Simulation summary

Compound  Symmetry  System  Theory  Surface energy γ [J m⁻²]
ordered Hg₀.₅Mg₀.₅Se₀.₅Te₀.₅  #160  (112̄0) slab, 9.0 Å thick  DFT-PBE  0.20